We ran r2SCAN+rVV10 on a sheet of BiInSb2Te6 [Cm] (2 layers) (remark: doubtful) and found that its ionization potential (IP) is 4.9 eV.

We ran r2SCAN+SOC on the ordered Sc0.5In0.5N (110) surface [P4/mmm] (film thickness 9.2 Å) and found that its ionization potential (IP) is 4.0 eV.

When the ordered In0.5Al0.5P0.5Sb0.5 (11-20) surface [R3m] (film thickness 4.2 Å) is calculated with r²SCAN, the ionization potential (IP) is 5.6 eV.

When a (11-20) film of LaLuO3 (about 8 Å thick (on the ordered crystal's own axes), with Y for the outermost La) is calculated with SCAN, the ionization potential (IP) is 4.7 eV.

We ran rev-vdW-DF2 on a two-dimensional (2D) nanosheet of GeBiSbTe4 [R3m] (number of layers: 1) (remark: doubtful) and found that its ionization potential (IP) is 5.4 eV.

When the (110) surface of AlN [F-43m] (6.2 Å film) is calculated with PBE, the ionization potential (IP) is 5.7 eV. Measurements on AlN (P63mc) find an ionisation energy of 9.5 eV (air-exposed epitaxial film, unchanged after sputter and anneal, synchrotron ARUPS).

We ran PBE on the ordered InBr0.5I0.5 (010) surface [Amm2] (film thickness 11.6 Å) and found that its ionization potential (IP) is 4.9 eV.

When the wurtzite CdO (10-10) surface [P63mc] (film thickness 6.3 Å) is calculated with r²SCAN, the ionization potential (IP) is 6.1 eV.

When the CsI3 (001) surface [Pnma] (film thickness 15.7 Å) is calculated with PBEsol+D3(BJ), the ionization potential (IP) is 6.1 eV.

When a (0001)-oriented slab of SrCd2P2 (film thickness ~15 Å, plane indexed on the ordered lattice, Pb replacing the outermost Cd atoms) is calculated with PBEsol, the ionization potential (IP) is 3.5 eV.

We ran RPBE+D3(BJ) on a sheet of InS [P63/mmc] (1 layer) and found that its ionization potential (IP) is 6.5 eV.

When a (001)-oriented slab of ZnP2 (ca. 14 Å thick, outermost phosphorus exchanged for arsenic) is calculated with AM05, the ionization potential (IP) is 4.5 eV.

We ran HSE06@PBE on a (11-20)-oriented slab of GaAlSbBi (film thickness ~9 Å, plane indexed on the ordered lattice, P replacing the outermost Bi atoms) and found that its ionization potential (IP) is 5.0 eV.

When a two-dimensional (2D) nanosheet of ordered BiSbSe0.5Te2.5 [Pm] (thickness of 2 layers) is calculated with r2SCAN+D3(BJ) (remark: doubtful), the ionization potential (IP) is 5.2 eV.

We ran PBEsol on the Bi2O2S (100) surface [I4/mmm] (film thickness 3.8 Å) and found that its ionization potential (IP) is 5.0 eV.

When the AgGaSeTe (11-20) surface [P3m1] (film thickness 5.8 Å) is calculated with PBEsol (remark: doubtful: the cells may differ in a second way, such as a distortion that only some of them made, so their differences needn't come from the stated change), the ionization potential (IP) is 5.4 eV.

We ran PBEsol on the HfSiO4 (110) surface [I41/amd] (film thickness 4.6 Å) and found that its ionization potential (IP) is 7.9 eV.

We ran HSE06 on the Sc2O3 (100) surface [C2/m] (film thickness 11.3 Å) and found that its ionization potential (IP) is 7.5 eV.

When the ordered InP0.5Sb0.5 (11-20) surface [R3m] (film thickness 6.7 Å) is calculated with PBE, the ionization potential (IP) is 4.9 eV.

We ran WC on the ordered In0.6Al0.4P0.6As0.4 (11-20) surface [R3m] (film thickness 8.3 Å) and found that its ionization potential (IP) is 5.2 eV.

When the (11-20) surface of Al3PAs2 [P3m1] (6.0 Å film) is calculated with PBE+D3, the ionization potential (IP) is 5.4 eV.

We ran HSE06@PBE on the (11-20) surface of MgZnO2 [R-3m] (7.4 Å film) and found that its ionization potential (IP) is 6.0 eV.

We ran PBEsol on the In3P2Sb (100) surface [I-4m2] (film thickness 6.6 Å) and found that its ionization potential (IP) is 4.7 eV.

When the ordered PbS0.5Se0.25Te0.25 (11-20) surface [R3m] (film thickness 6.6 Å) is calculated with r2SCAN0, the ionization potential (IP) is 5.4 eV.

We ran rVV10 on the LaCuOSe (100) surface [P4/nmm] (film thickness 4.1 Å) and found that its ionization potential (IP) is 4.1 eV.

When a sheet of TiAsI [P3m1] (2 layers) is calculated with LDA (remark: doubtful), the ionization potential (IP) is 5.6 eV.

We ran SCAN on a (001)-oriented slab of PbSe (around 9 Å in thickness) and found that its ionization potential (IP) is 4.5 eV.

When a two-dimensional (2D) nanosheet of HfS3 is calculated with SCAN, the ionization potential (IP) is 6.2 eV.

When a (110)-oriented slab of InP (around 13 Å in thickness) is calculated with WC, the ionization potential (IP) is 5.3 eV.

When Te substituting for S in a sheet of WS2 (1 in 24) is calculated with HSE06 (remark: doubtful), the ionization potential (IP) is 6.1 eV.

We ran HSE06@PBE on the Ca4ZnO5 (110) surface [I4/m] (film thickness 21.1 Å) and found that its ionization potential (IP) is 4.9 eV.

When the (100) surface of GeSi4 [C2/m] (16.9 Å film, hydrogen-capped) is calculated with PBE, the ionization potential (IP) is 4.7 eV.